Calculated properties

When Y substituting for Ba in BaSc2ZrO6 [Pmn21] (1 in 4) is calculated with r²SCAN+rVV10, the total magnetization of the cell is 1 μ_B and the largest local magnetic moment (spin contribution) is 0.201 μ_B.

When Rb₂AgRhCl₆ [Fm-3m, No. 225] is calculated with HSE06, the calculated direct band gap is 2.160 eV.

When the Ba₂VO₄(001) surface [I4/mmm, No. 139] (13.3 Å thick) is calculated with MS0, the largest local magnetic moment (spin contribution) is 0.982 μ_B.

We ran PBEsol on CsRbVF₂Br₄ [I-4m2, No. 119] and found that its average volume per atom is 30.5 Å3/atom.

When neutral antisite Ga on the Pt sublattice (Ga_Pt) in PtNi₂Ga [I-4m2, No. 119] (supercell size: 32 atoms, reference: pure elements) is calculated with vdW-DF (remark: doubtful: it includes the strain energy of another functional's geometry), the formation energy is 0.14 eV.

When the Ti₅Se₄(001) surface [I4/m, No. 87] (3.4 Å thick) is calculated with r2SCAN, the ionisation energy is 3.76 eV.

We ran optB88-vdW on a sheet of SbS2 [C2/m] (1 layer) and found that its conduction band minimum below the vacuum level is 3.67 eV.

We ran SevenNet-l3i5 (machine-learned potential) on Fe substituting for Cu (Fe_Cu) in TiNiCuZn [F-43m, No. 216] (1 out of 8) and found that its energy of substitution is -0.18 eV.